Computed values

PBEsol on r²SCAN geometries run on TaC (space group Fm-3m), Ni-on-C substitution (remark: not checked against measurements) finished: solution energy of Ni relative to bulk Ni and diamond = 2.29 eV
r²SCAN+rVV10 run on OSG (SiCOH) with two methyl groups per three Si atoms (modeled as Si27C18O45H54), one Kr atom, lowest-energy site in one cell, centered 2.64 Å from the nearest atom of the pristine glass, shortest contact Kr–H 2.87 Å (remark: not checked against measurements; the glass is a bond-switching model) finished: binding energy of the dissolved species in the host (free gas as zero, negative if bound) = -0.16 eV, zero-point correction to the dissolution energy = 0.01 eV
r²SCAN+rVV10 on rescaled r²SCAN geometries run on W (space group Im-3m), He at a vacancy trap site, He coordinated by 14 W, vacancy formation energy included, referenced to He gas (remark: not checked against measurements) finished: energy of solution ΔE_sol (ZPE not included) = 5.32 eV, heat of solution with the ZPE correction calculated in r2SCAN = 5.41 eV
PBEsol on r²SCAN geometries run on Ta2N (space group P-31m), Cu-on-Ta substitution (remark: not checked against measurements) finished: solution energy of Cu relative to bulk Cu and bulk Ta = 2.59 eV
RPBE on r²SCAN geometries run on Mo2C (space group Pbcn), Ru on C's site, rich limits set by the pure elements or spontaneous vacancies, ignoring other compounds (remark: not checked against measurements) finished: solution energy of Ru under Mo-rich conditions, relative to bulk Ru = 4.46 eV, solution energy of Ru under C-rich conditions, relative to bulk Ru = 5.01 eV
RPBE on rescaled r²SCAN geometries run on Mo3Al (space group Pm-3n), Cl bound to the Mo vacancy, Cl adjacent to 3 Al and 6 Mo, including the cost of creating the vacancy, HCl as Cl source with H2 as by-product, elemental reservoir for the removed Mo (remark: not checked against measurements) finished: energy of solution ΔE_sol (ZPE not included) = 4.92 eV, heat of solution with the ZPE correction calculated in r2SCAN = 4.91 eV
optB86b-vdW on r²SCAN geometries run on MoN (space group Pnma), Si in an interstitial position (remark: not checked against measurements; the perfect host can distort, which makes this less sure) finished: dissolution energy of Si, referenced to bulk Si = 6.30 eV
optB86b-vdW on r²SCAN geometries run on NiAl (space group Pm-3m), Hf-on-Ni substitution (remark: not checked against measurements) finished: solution energy of Hf relative to bulk Hf and bulk Ni = 2.73 eV